DFT results

Sn3TeSSe4, sheet by PBEsol (remark: doubtful) => VBM depth below vacuum 5.3 eV
Na<sub>3</sub>Li<sub>3</sub>Cl<sub>4</sub>I<sub>2</sub> (P2/m, monoclinic), (110) surface, 6.9 Å film by PBE => VBM depth below vacuum 5.9 eV